Computed values

Task: estimate the r2SCAN on HSE06 geometries result for Pd on the Zr site in baddeleyite (zirconia) (charge +2, spin 1, about C1 symmetry, nucleus: O with 3 Zr at 2.06 to 2.14 Å, 4.75 Å from the atom with the most spin) (remark: a lower, rearranged state exists; in a test radical the isotropic part was over 25% off the all-electron value).
Answer: isotropic ¹⁷O hyperfine coupling a -6.24 MHz and axial ¹⁷O hyperfine coupling b (A∥ = a + 2b) -6.70 MHz

Task: estimate the PBEsol on HSE06 geometries result for Rh on the Al site in alpha-alumina (charge +2, spin 1, about C1 symmetry, nucleus: O with 1 Rh at 1.84 Å and 3 Al at 1.93 to 2.11 Å, 1.84 Å from the atom with the most spin).
Answer: isotropic ¹⁷O hyperfine coupling a -5.60 MHz, axial ¹⁷O hyperfine coupling b (A∥ = a + 2b) -10.8 MHz, quadrupole coupling eQVzz/h of ¹⁷O -3.06 MHz and net spin on the atom (in its Voronoi cell) 0.290 electrons

Task: estimate the HSE06 result for the complex formed by Li in an interstitial position and Mg on the Hf site in monoclinic hafnium oxide (P2_1/c, no. 14) (charge 0, spin 1/2, about C1 symmetry, nucleus: O with 1 Li at 2.01 Å, 2 Hf at 2.03 to 2.13 Å and 1 Mg at 2.07 Å, 2.68 Å from the atom with the most spin) (remark: this charge is never the stable one).
Answer: isotropic ¹⁷O hyperfine coupling a -7.72 MHz, axial ¹⁷O hyperfine coupling b (A∥ = a + 2b) -6.34 MHz, net spin on the atom (in its Voronoi cell) 0.036 electrons, net s spin on the atom (in its PAW sphere) 0.001 electrons and net p spin on the atom (in its PAW sphere) 0.032 electrons

Task: estimate the PBEsol on HSE06 geometries result for the complex formed by Sn on the Ga site and Ca on the Ga site in β-gallium oxide (charge +1, spin 1/2, on the Ga site with 6 O at a mean 2.00 Å and the Ga site with 6 O at a mean 2.00 Å, about C1 symmetry, nucleus: O with 2 Ga at 1.90 to 2.06 Å and 1 Ca at 2.30 Å, with the most spin).
Answer: isotropic ¹⁷O hyperfine coupling a -24.5 MHz, axial ¹⁷O hyperfine coupling b (A∥ = a + 2b) -74.7 MHz, quadrupole coupling eQVzz/h of ¹⁷O -6.85 MHz and net spin on the atom (in its Voronoi cell) 0.511 electrons

Q: What does DD-PBE0 on HSE06 geometries give for the complex formed by Li in an interstitial position and Ga on the Si site in low quartz (silica) (charge -1, spin 1/2, about C1 symmetry, nucleus: O with 1 Si at 1.57 Å and 1 Ga at 1.85 Å, 1.85 Å from the atom with the most spin) (remark: this charge is never the stable one)?
A: The isotropic ¹⁷O hyperfine coupling a is -55.8 MHz, the axial ¹⁷O hyperfine coupling b (A∥ = a + 2b) is -5.83 MHz, the quadrupole coupling eQVzz/h of ¹⁷O is -4.19 MHz and the net spin on the atom (in its Voronoi cell) is 0.041 electrons.